gaseous BI2, name: boron diiodide
functional: CCSD(T)//ωB97X-D3(BJ)
AIE: 6.79 eV

gaseous GaH3(SMe2), name: (dimethyl sulfide)trihydridogallium
functional: PBE0-D3(BJ)//ωB97X-D3(BJ)
remark: not checked against measurements; DFT may falsely share the charge between the ion's pieces
adiabatic ionisation energy (cation relaxes to weakly associated fragments): 8.42 eV

gaseous CH3C(O)CHC(CH3)NCH2
functional: ωB97M-V//ωB97X-D3(BJ)
remark: not checked against measurements
AIE: 8.04 eV

gaseous SiH2(SiMe3), name: dihydrido(trimethylsilyl)silicon
functional: PBE0-D3(BJ)//ωB97X-D3(BJ)
AIE: 7.13 eV

gaseous Si(SiCl3)Cl2, name: dichloro(trichlorosilyl)silicon
functional: CCSD(T)//ωB97X-D3(BJ)
AIE: 7.54 eV

gaseous TaCl3(NC4H8), name: trichloro(pyrrolidino)tantalum
functional: ωB97M-V//ωB97X-D3(BJ)
remark: not checked against measurements
AIE: 6.33 eV

gaseous InBr3(SMe2), name: tribromo(dimethyl sulfide)indium
functional: PBE0-D3(BJ)//ωB97X-D3(BJ)
remark: not checked against measurements; DFT may falsely share the charge between the ion's pieces
adiabatic ionisation energy (cation relaxes to weakly associated fragments): 8.87 eV

gaseous RuF2(OH), name: difluoro(hydroxo)ruthenium
functional: B2GP-PLYP-D3(BJ)//ωB97X-D3(BJ)
remark: not checked against measurements
AIE: 9.64 eV
EA_v: 2.13 eV

gaseous GeH2F2, name: difluorogermane
functional: CCSD(T)//ωB97X-D3(BJ)
remark: not checked against measurements
AIE: 12.24 eV
adiabatic electron affinity (AEA): 0.01 eV
anion vertical electron detachment energy (VEDE): 2.46 eV

gaseous ZrF3(SMe2), name: (dimethyl sulfide)trifluorozirconium
functional: ωB97M-V//ωB97X-D3(BJ)
remark: not checked against measurements
AIE: 5.84 eV

gaseous Ta(NEtMe), name: (ethylmethylamido)tantalum
functional: PBE0-D3(BJ)//ωB97X-D3(BJ)
remark: not checked against measurements; a ground state's spin is unsure
adiabatic ionisation energy to the rearranged cation: 6.23 eV

gaseous BCl2(NH2), name: aminodichloroborane
functional: B2GP-PLYP-D3(BJ)//ωB97X-D3(BJ)
remark: not checked against measurements
AIE: 10.56 eV

gaseous PF2Br, name: bromodifluorophosphine
functional: ωB97M-V//ωB97X-D3(BJ)
remark: not checked against measurements
AIE: 10.43 eV
adiabatic electron affinity (AEA): 0.87 eV
anion vertical electron detachment energy (VEDE): 3.53 eV

gaseous GaH2(NMe2), name: (dimethylamido)dihydridogallium
functional: ωB97M-V//ωB97X-D3(BJ)
remark: not checked against measurements
AIE: 7.87 eV

gaseous CoCl(C2H4), name: chloro(ethylene)cobalt
functional: ωB97M-V//ωB97X-D3(BJ)
remark: not checked against measurements
AIE: 8.20 eV

gaseous CHFBr2, name: dibromofluoromethane
functional: CCSD(T)//ωB97X-D3(BJ)
remark: not checked against measurements
adiabatic ionisation energy to the rearranged cation: 10.40 eV
AEA (anion consists of loosely bound fragments): 1.04 eV
anion vertical detachment energy (anion consists of loosely bound fragments): 3.82 eV